C3VZr2 (space group I4/mmm) (using the Zr2TiC3 cell parameters) was studied in r2SCAN+rVV10, where its D(E) averaged from about 0.2 eV below to about 0.2 eV above E_F equals 0.392 states/eV per atom.
Within HSE06 hybrid DFT, LaPtZn (space group P-6m2) is found to have a D(E) averaged from about 0.2 eV below to about 0.2 eV above E_F of 0.518 states/eV per atom and an average Fermi velocity of 5.723 10⁵ m/s.
Within SCAN+rVV10, LiPdRhZn (space group F-43m) is found to have a D(E) averaged from about 0.2 eV below to about 0.2 eV above E_F of 0.484 states/eV per atom and an average Fermi velocity of 6.111 10⁵ m/s.
Within DFT-LDA, Hf4IrAu (space group P4/mmm) (+3% uniaxial strain along [001], other dimensions held) is found to have a D(E) averaged from about 0.2 eV below to about 0.2 eV above E_F of 0.528 states/eV per atom, a strain energy per atom of 10.42 meV atom⁻¹ and an axial stress under uniaxial loading (tensile positive) of 5.956 GPa.
Sb2Si2TaV (space group P4mm) was studied in AM05, where its D(E) averaged from about 0.2 eV below to about 0.2 eV above E_F equals 0.243 states/eV per atom.
WRu2Ag (space group Cmcm) (on the lattice of WRu2Ir) was studied in TM, where its D(E) averaged from about 0.2 eV below to about 0.2 eV above E_F equals 0.900 states/eV per atom.
CuPt2Zn5 (space group I4/mmm) was studied in DFT (PBEsol), where its D(E) averaged from about 0.2 eV below to about 0.2 eV above E_F equals 0.313 states/eV per atom.
Within optB88-vdW, NNi3Pt (space group Pm-3m) is found to have a D(E) averaged from about 0.2 eV below to about 0.2 eV above E_F of 1.461 states/eV per atom, a Hill-averaged shear modulus G_H of 61.30 GPa, a Young's modulus E in the Hill approximation of 168.8 GPa, a second-order elastic constant C11 of 342.4 GPa, a second-order elastic constant C12 of 170.5 GPa and a second-order elastic constant C44 of 48.75 GPa.
AgZn2Zr3 (space group P4/mmm) ((001) in-plane biaxial strain of +1.6%, no out-of-plane cell relaxation) was studied in r2SCAN+rVV10, where its D(E) averaged from about 0.2 eV below to about 0.2 eV above E_F equals 0.641 states/eV per atom, its strain energy per atom equals 7.113 meV atom⁻¹ and its mean in-plane stress σ_∥ (positive = tensile) equals 3.577 GPa.
In experiments on unstrained MnPd3 (tetragonal, I4/mmm), the ordered moment is 4.1 μB (for Mn, 77 K). MnPd3 (space group Pm-3m) (on the lattice of MnNi3) was studied in r2SCAN+SOC, where its D(E) averaged from about 0.2 eV below to about 0.2 eV above E_F equals 0.743 states/eV per atom, its maximum local spin moment equals 3.729 Bohr magnetons and its largest orbital moment magnitude on any atom equals 0.007 Bohr magnetons.
Within r2SCAN+D3(BJ), Te2Ti (space group P63mc) (+4.5% equibiaxial strain in (0001)) is found to have a D(E) averaged from about 0.2 eV below to about 0.2 eV above E_F of 0.495 states/eV per atom, a strain energy per atom of 26.76 meV atom⁻¹ and a mean in-plane stress σ_∥ (positive = tensile) of 3.478 GPa.
Within PBEsol+SOC, AgCu2Ta (space group I4/mmm) (using the TaRuCu2 cell parameters) is found to have a D(E) averaged from about 0.2 eV below to about 0.2 eV above E_F of 0.891 states/eV per atom and an average Fermi velocity of 2.759 10⁵ m/s.
Within BEEF-vdW, Cu3MgPd2 (space group P4/mmm) (using the Pd2AgCu3 cell parameters) is found to have a D(E) averaged from about 0.2 eV below to about 0.2 eV above E_F of 0.345 states/eV per atom.
BaN3Ti2 (space group Immm) (using the CaTi2N3 cell parameters) was studied in r2SCAN+SOC, where its D(E) averaged from about 0.2 eV below to about 0.2 eV above E_F equals 0.276 states/eV per atom.
Within DFT (PBEsol), CaMg2Pt2 (space group I4/mmm) is found to have a D(E) averaged from about 0.2 eV below to about 0.2 eV above E_F of 0.356 states/eV per atom, a Hill-averaged shear modulus G_H of 26.05 GPa, a Young's modulus E in the Hill approximation of 70.49 GPa, a second-order elastic constant C11 of 99.51 GPa, a second-order elastic constant C12 of 56.98 GPa and a second-order elastic constant C13 of 68.93 GPa.
Zr2InGa (space group P4/mmm) was studied in DFT-LDA, where its D(E) averaged from about 0.2 eV below to about 0.2 eV above E_F equals 0.707 states/eV per atom and its average Fermi velocity equals 4.059 10⁵ m/s.